First-principles data

Compound & Space group & Theory & Result \\
\hline
calcium zinc nitride (Ca4Zn2N) & I4_1/amd & r²SCAN & nearest neighbours (Ca–N) 2.36 Å; nearest neighbours (Zn–Zn) 2.98 Å \\
C4H12CuN2O4 & P2_1/c & r2SCAN+rVV10 & nearest neighbours (N–H) 1.02 Å; nearest neighbours (H–C) 1.09 Å; nearest neighbours (C–O) 1.25 Å; nearest neighbours (N–Cu) 1.96 Å \\
barium platinum ruthenium oxide (Ba20PtRu11O48) & Pm & r²SCAN & nearest neighbours (Ru–O) 1.86 Å; nearest neighbours (Pt–O) 2.01 Å; nearest neighbours (Ba–O) 2.51 Å \\
Sr-Cu-Al compound Sr3Cu4Al2 & C2/m & r²SCAN & nearest neighbours (Cu–Al) 2.46 Å; nearest neighbours (Sr–Cu) 3.02 Å \\
sodium ytterbium tantalum oxide (Na3YbTa4O12) & Pm & r²SCAN & nearest neighbours (Ta–O) 1.97 Å; nearest neighbours (Na–O) 2.38 Å; nearest neighbours (Yb–O) 2.38 Å \\
niobium gold carbide (Nb2AuC) & R-3m & r²SCAN & nearest neighbours (Nb–C) 2.18 Å; nearest neighbours (Nb–Au) 2.93 Å \\
C18H15AgN4O4 & P-1 & r2SCAN+rVV10 & nearest neighbours (C–H) 1.08 Å; nearest neighbours (O–H) 1.21 Å; nearest neighbours (C–O) 1.23 Å; nearest neighbours (C–N) 1.32 Å; nearest neighbours (Ag–N) 2.13 Å \\
Co-Rh-Pt compound Co2Rh2Pt & C2/m & r²SCAN & nearest neighbours (Co–Co) 2.54 Å; nearest neighbours (Co–Rh) 2.58 Å; nearest neighbours (Co–Pt) 2.65 Å \\
FrRb4Au5 & P4/mmm & r²SCAN & nearest neighbours (Rb–Au) 3.54 Å; nearest neighbours (Fr–Au) 3.73 Å \\
Ca-Ni-Rh-Zn compound Ca2NiRhZn & Imm2 & r²SCAN & nearest neighbours (Ni–Zn) 2.48 Å; nearest neighbours (Ni–Rh) 2.54 Å; nearest neighbours (Ca–Ni) 2.95 Å \\
rubidium thorium telluride (Rb2ThTe3) & C2/m & r2SCAN+rVV10 & nearest neighbours (Th–Te) 3.16 Å; nearest neighbours (Rb–Te) 3.48 Å \\
Ca-Rh-Bi compound CaRhBi3 & Amm2 & r2SCAN+rVV10 & nearest neighbours (Rh–Bi) 2.77 Å; nearest neighbours (Ca–Rh) 3.20 Å \\
Sc2CuGa & Fm-3m & r²SCAN & nearest neighbours (Sc–Cu) 2.85 Å; nearest neighbours (Sc–Ga) 2.85 Å \\
zirconium iridium silicide (Zr2Ir3Si5) & Ibam & r²SCAN & nearest neighbours (Ir–Si) 2.28 Å; nearest neighbours (Zr–Si) 2.90 Å \\
RaHfF6 & R-3m & r²SCAN & nearest neighbours (Hf–F) 2.00 Å; nearest neighbours (Ra–F) 2.85 Å \\
thallium zinc vanadium fluoride (Tl3Zn2VF9) & P-3m1 & r2SCAN+U & nearest neighbours (Zn–F) 2.05 Å; nearest neighbours (V–F) 2.11 Å; nearest neighbours (Tl–F) 2.92 Å \\